When a sheet of Bi2AsSbSe3Te3 is calculated with revPBE (remark: doubtful: it includes the strain energy of another functional's geometry), the E$_{mix}$ (reference: Bi$_{3}$SbSe$_{3}$Te$_{3}$ and As$_{3}$SbSe$_{3}$Te$_{3}$ sheets of the same type) is 10.71 meV per atom.